Simulation summary

* hydroxylated monoclinic HfO₂(1̄11) with terminal and bridging OH densities of 2.3 and 2.3 nm⁻² respectively, band of the bend of OH bonded to two Hf (the highest in wavenumber of 3 such; one mode per cell) at the reacting site after the step O-H* + HfBr4 → O-HfBr3* + HBr, 1.3 nm² surface cell: DFT-PBEsol (remark: not checked against measurements; the product may have lower forms) infrared intensity per cell for polarization perpendicular to the surface 0.2 km/mol
* Si₃H₈* → SiH₃SiH₂* + SiH₃* on the (100) face of CoSi, Co/Si-terminated, with 3.4 CH₂CHCH₂ nm⁻² preadsorbed, supercell area of 1.17 nm²: rev-vdW-DF2 (remark: this method missed its lab check on clean surfaces' barriers; the layer rearranges into a higher form than its reference, and a lower one may exist; the barrier may be far too high, as the path may not begin at the reactant's lowest pose; a lower path, on which other bonds change too, may exist) reverse Ea relative to isolated adsorbed products 2.98 eV
* Hf–O bond-breaking reaction between HF₂⁻ and HfF₃-OSi(OH)₃ (hafnium silicate in the cluster approximation) under aqueous conditions, extra explicit waters: 3, etchant: 1 M, path: new group binds to the metal first: ωB97M-V/SMD//B3LYP-D4 (remark: this method missed its lab check; includes the metal's uptake of water; the metal may hold too few waters; forms with a further bridge, which can be much lower, were left out) electronic reaction energy from the separated reactants to the third intermediate, bond whole, new non-water group on the metal -214.2 kJ mol⁻¹, ΔE_elec of TS4 (Hf–O cleavage) vs. separated reactants -193.2 kJ mol⁻¹
* gallium zinc oxide (amorphous, 1 Ga per 2 Zn), O atom (bonded to 1 Ga and 2 Zn; 3.96 Å from the defect) at interstitial H (charge -1; as a hydroxyl; nearest metals Zn at 2.2 Å, Zn at 2.4 Å, Zn at 2.4 Å, Zn at 2.5 Å and Zn at 2.6 Å): DFT-r2SCAN (remark: not checked against measurements; a learned potential made the glass; metals trap two of the electrons, and in HSE06 such forms are almost never as stable as charge +1; includes a lasting rearrangement of the glass; without the cell's charged background, about 0.2 eV higher per unit of positive charge; with the core hole its sign may differ) ΔEB(O 1s, initial state) with respect to the pristine-film O average -0.07 eV, change in the atom's initial-state O 1s binding energy on introducing the defect 0.03 eV
* otherwise hydrogen-covered, 2×1-reconstructed (001) surface of silicon, reaction F* + H* → HF(g) (recombinative desorption) at facing atoms of two dimer rows (Si-F and Si-H), cell area 2.36 nm²: transition-state theory on RPBE//r²SCAN+rVV10 (remark: r2SCAN+rVV10 missed its lab check on barriers) log₁₀[k(400 °C)/s⁻¹] for the barrier-crossing step -9.2, log₁₀[k(600 °C)/s⁻¹] for the barrier-crossing step -4.0, log₁₀[k(800 °C)/s⁻¹] for the barrier-crossing step -0.7, log₁₀[k(1000 °C)/s⁻¹] for the barrier-crossing step 1.5
* cobalt (Fm3̄m), O atom adsorption on the (111) surface, surface: vicinal (332) (unreconstructed), step: B (close-packed, triangular microfacet), terrace width: 11.3 Å, coverage: 1 O/7.3 Å of step, site: mid-terrace fcc hollow, coordination: 3 Co_terrace: DFT-PBEsol (remark: not checked against measurements) relative energy ΔE with respect to the most favorable terrace site 0.08 eV
* titanium disilicide (Fddd), freestanding 1.24 nm (010) film, j ∥ [101̄], 300 K, a < b < c setting, 18 layers of atoms, top and bottom cleaved 0.72 Å beyond the next Ti layer to expose Si, top covered with an ordered array of 4.9 Cl adatoms per nm²: PBEsol on rescaled r²SCAN geometries (remark: not checked against measurements) ballistic conductance divided by width (Gb/W) 5.71 G₀/nm, ballistic conductance per unit cross-sectional area 0.360 ×10¹⁵ S/m², specific ballistic conductance (G/A) divided by its bulk value 0.615, electrical conductivity normalized to the bulk value for the same constant relaxation time 0.389, fraction of the adsorbate-free film's ballistic conductance along the same lattice direction 0.781
* MoBr₄ + CH₄ → MoH(CH₃)Br₄ (gas phase, oxidative addition): transition-state theory with Eckart tunneling on CCSD(T)//ωB97X-D3(BJ) (remark: the same calculation in ωB97M-V missed its lab check on rates; needs a change of spin, so may be far slower; may be far slower at low pressure; its basis overbinds saddles with such heavy atoms, so the barrier is probably too low) log10 of the HPL rate coefficient (cm³ molecule⁻¹ s⁻¹) on the singlet PES at 100 °C -40.3, log10 of the HPL rate coefficient (cm³ molecule⁻¹ s⁻¹) on the singlet PES at 200 °C -34.5, log10 of the HPL rate coefficient (cm³ molecule⁻¹ s⁻¹) on the singlet PES at 300 °C -30.6, log10 of the HPL rate coefficient (cm³ molecule⁻¹ s⁻¹) on the singlet PES at 400 °C -27.8
* bare cubic TaN(100), distorted, surface Ta atom (bonded to 5 N, and to Cl and Mo of the adsorbate; 0.5 Å below the adsorbate-free surface's top heavy atom; one of 2 alike) beside reacted MoOCl4 (split into Cl4Mo (on N and Ta) and O (on Ta)), coverage 0.65 per nm²: r²SCAN ΔSCF on r²SCAN+rVV10 geometries (remark: its lab check passed, but had no case like this; the thin slab distorts; the surface is metastable, as it has a lower form; the slab is probably too thin, so it may be 0.4 eV off; other products may be lower) ΔBE(Ta 4f7/2) vs. the substrate peak 0.07 eV, Ta 4f7/2 XPS shift due to initial-state effects, measured from the substrate's own peak -0.06 eV, final-state relaxation term in BE(Ta 4f7/2) − BE(substrate Ta 4f7/2) 0.13 eV
* gaseous SnH3Et, name: ethyltrihydridotin: binary-encounter-Bethe (BEB) theory on G0W0 levels//ωB97X-D3(BJ) (remark: not checked against measurements) Maxwellian electron-impact ionization rate coefficient at Te = 2 eV 2.8e-16 m³/s, Maxwellian electron-impact ionization rate coefficient at Te = 3 eV 2.5e-15 m³/s, Maxwellian electron-impact ionization rate coefficient at Te = 5 eV 1.7e-14 m³/s, Maxwellian electron-impact ionization rate coefficient at Te = 10 eV 8.7e-14 m³/s
* Ta substituting for one Ni atom in the outermost layer of the ferromagnetic Ni(111) surface: RPBE on rescaled rev-vdW-DF2 geometries (remark: the same calculation in rev-vdW-DF2 missed its lab check on pure metals) E_sub (Ta from Ta(s), Ni to FM Ni(s)) -0.57 eV, solute segregation energy (zero at the corresponding site 4.0 Å deep, negative where this site is more stable) 0.31 eV
* the reaction 23 Mo2N(s) + Mo(C6H6)2(g) → 12 Mo2C(s) + 23 MoN(s) + 6 H2(g): rev-vdW-DF2 (remark: this method missed its lab check, putting depositions too far uphill) ΔE_elec of reaction -8.66 eV, ΔG_rxn (200 °C, each gas at 1 bar) -11.52 eV, ΔG_rxn (300 °C, each gas at 1 bar) -11.82 eV, ΔG_rxn (400 °C, each gas at 1 bar) -12.11 eV
* a layer of atomic F on the Rh(111) surface, 5.3 F atoms/nm²: BEEF-vdW on rescaled rev-vdW-DF2 geometries (remark: the same calculation in rev-vdW-DF2 missed its lab check on pure metals) per-F average adsorption energy relative to gaseous HF minus one-half gaseous H₂, negative if exothermic 0.13 eV
* alpha-quartz SiO2 (P3221), Hf on Si's site next to Zr on Si's site, charge -1, spin 1/2, about C1 symmetry, nucleus: O with 1 Si at 1.58 Å and 1 Hf at 1.95 Å, 3.7 Å from the atom with the most spin: DD-PBE0 on HSE06 geometries (remark: a lower, rearranged state exists) Fermi contact hyperfine coupling a_iso of ¹⁷O -23.9 MHz, ¹⁷O dipolar hyperfine coupling T (A∥ = a_iso + 2T) -2.79 MHz, ¹⁷O CQ -3.11 MHz, net unpaired spin inside the atomic Voronoi polyhedron 0.061 electrons
* w-aluminum nitride, O–Ge defect pair (O_N–Ge_Al), charge +1, spin 1/2, about Cs symmetry, nucleus: Al with 4 N at 1.87 to 1.90 Å, 3.09 Å from the atom with the most spin, mean of 2 alike: DD-PBE0 on HSE06 geometries (remark: this charge is never the stable one) net unpaired spin inside the atomic Voronoi polyhedron 0.012 electrons
* Ca-Si co-doped h-BN-like GaN (8.33% Ca, 8.33% Si of cation sites), constrained to be planar, lattice-matched in plane to wurtzite (0001), biaxially strained by 0%, one SQS supercell (Ga₄₀Ca₄Si₄N₄₈): DFT-r2SCAN (remark: not checked against measurements) lattice parameter a 3.208 Å, unit-cell edge c 5.132 Å
* dysprosium oxide (Dy2O3) (#206), Pb on the Dy site, Wyckoff 8a site, 6-fold coordinated by O, mean neighbour distance 2.28 Å: r²SCAN with HSE06 band edges (remark: a charge may not be stable; this method missed its lab check) minimum stable charge state -2 e
* an intermediate of the gas-phase ligand exchange TaHI4 + AlH3 → TaH2I3 + AlH2I, singlet, with both the old and the new bonds: PW6B95-D3(BJ)//ωB97X-D3(BJ) (remark: not checked against measurements) ΔH(298 K) relative to separated reactants -133.2 kJ mol⁻¹
* gallium phosphide (F4̄3m), substitutional Cu on the Ga site at the Ga core of a Lomer dislocation, Burgers vector 1/2⟨110⟩, line along ⟨110⟩, glide plane (001), core structure: 5/7 ring, one defect per 15.4 Å of line: HSE06 on r²SCAN geometries (remark: not checked against measurements; the crystal between the cell's cores is strongly sheared) ground-state charge of the core-segregated defect with EF at the middle of the band gap -1 e, thermodynamically stable defect charge state in bulk, midgap Fermi level -2 e, (0/-1) transition level above the bulk valence band maximum for the defect in bulk material 0.22 eV, (-1/-2) transition level above the bulk valence band maximum for the defect in bulk material 0.80 eV
* Al(C₂H₅)F adspecies on the Al termination of Ni₂Al₃(101̄1): rev-vdW-DF2 total net Bader charge summed over the adsorbate atoms -0.47 e, work function shift on adsorption at 1 adsorbate per 1.21 nm² 0.16 eV, maximum harmonic vibrational wavenumber of the adsorbate 2977 1/cm
* ordered inverse spinel zinc orthostannate (P4₁22), Mo on the Zn site (Mo_Zn), at the 4a Wyckoff position with 6 O nearest neighbours, average distance 2.13 Å: DFT-r2SCAN (remark: a lower state may be missing; the spin is unsure) Mo local moment for q = +1 (PAW sphere) 2.54 μB
* SrF₂(111) surface, reaction Sr* + 2 F* + 2 Si(CH3)3(OCH3)(g) → Sr vacancy + Sr(OCH3)2(g) + 2 SiF(CH3)3(g) at a top Sr atom (originally bonded to 7 F), 1.29 nm² supercell: RPBE//r²SCAN+rVV10 (remark: r2SCAN+rVV10 missed its lab check on which materials etch) overall reaction energy per removed atom 5.28 eV
* β-silicon nitride, Si–Mg defect pair (Si_N–Mg_Si), N site type: 3 × Si at mean 1.74 Å, spin polarization 0 μB at q = -1 and 1 μB at q = -2, metastable minimum used for q = -1: DFT-HSE06 mass-weighted displacement ΔQ between charge states -1 and -2 3.26 amu^½ Å, ΔR_max between charge states -1 and -2 0.49 Å
* CHF₃ adsorbed on bare rutile-phase SnO₂(110), molecularly adsorbed at 0.78 per nm²: r²SCAN+rVV10 E_def(surface) 0.05 eV, adsorbate strain energy (distortion/interaction analysis) 0.08 eV, ΔE_int of the deformed adsorbate and slab -0.91 eV, change in nonlocal dispersion energy on adsorption -0.24 eV, zero-point vibrational energy difference upon adsorption 0.02 eV, maximum harmonic frequency of the adsorbate 3126 1/cm